First-principles data

At the r²SCAN level, AgZn2AlSe4 (I-42m) shows a D$_{calc}$ of 5.10 g/cm^3, an E$_{hull}$ (compound itself excluded from the hull) of 10 meV/atom and a cohesive energy of the solid of 3.22 eV/atom.
According to r²SCAN, Al$_{35}$SbAs$_{36}$ (P$\bar{3}$m1) has a D$_{calc}$ of 4.75 g/cm^3, an E$_{hull}$ (compound itself excluded from the hull) of 323 meV/atom, a cohesive energy of the solid of 3.50 eV/atom and a D(E$_{F}$) of 0.12 per eV per atom.